Simulation summary

crystal & symmetry & system & theory & change in total magnetization of the cell upon insertion of one Cu atom [μ_B] \\
\hline
Na$_2$BiNbO$_6$ & R3 & interstitial Cu atom & SCAN & 1 \\
Na2TeO4 & Pbcn & interstitial Cu & revTPSS & 1 \\
Li10PbHg5Sn4Te20 & I222 & interstitial Cu & r2SCAN+rVV10 & 0.00 \\
Mg5Sc10Zr2Te21Se3 & P3m1 & interstitial Cu & r2SCAN+rVV10 & 0.47 \\